Zr2V3Ir (space group R-3m) | DFT (r2SCAN) | formation energy -0.48 eV/atom
Cu₂ZnIn₂Se₃S₂ (space group Cm) | evGW0@r²SCAN | computed band gap 0.59 eV
V3ZrS5Te3 (space group P3m1), on the lattice of Hf3ZrS5Te3 | PBEsol+DMFT | largest lasting moment of a d shell in the paramagnet 1.504 μB | largest instantaneous moment of a d shell 2.172 μB | mass enhancement of the quasiparticles 2.683
RuGa₂ (space group Fddd), ε_biax = -2% in the (100) plane | hybrid DFT (HSE06) | computed smallest direct gap 1.596 eV | energy relative to the unstrained cell 14.49 meV/atom | mean in-plane stress, positive in tension -8.613 GPa
TiMo₅ (space group Cmmm), in the VMo₅ lattice | DFT (r2SCAN) | mean distance to the nearest neighbour 2.688 Å | mean distance from the Ti site to its 8 nearest neighbours 2.714 Å
CuInSiS4 (space group I-4) | DFT (PBEsol) | volume 21.2 Å³/atom
Sn2GaO (space group R3m) | RPA@r²SCAN | formation energy -0.35 eV/atom
PtAu₂ (space group C2/m), +2.4% uniaxial strain parallel to [100] | DFT (r2SCAN) | lattice constant a 9.291 Å | lattice constant b 3.958 Å | lattice constant c 5.802 Å | density 19.47 g/cm³ | mean distance to the nearest neighbour 2.824 Å | shortest distance from Au to its first shell of neighbours 2.831 Å
ordered In₀.₂₅Ga₀.₂₅Sc₀.₅N (space group R3m), in the InGaAl₂N₄ lattice | DFT (PBEsol) (remark: without LO-TO splitting) | highest zone-center phonon 811 cm-1
B20 PtAl, shear strain of +2.25% between the [110] and [001] directions | r²SCAN+SOC | density of states within about 0.2 eV of the Fermi level 0.191 states/eV per atom | energy relative to the unstrained cell 1.858 meV/atom | shear stress 1.819 GPa
CaGa₂SiN₄ (space group I-42m) | DFT (r2SCAN) | hole mass (harmonic mean over directions) 1.034 m_e
FePtNi₂N (space group P4/mmm) | MACE-MPA-0 (machine-learned potential) (remark: not the ground state) | volume 11.0 Å³/atom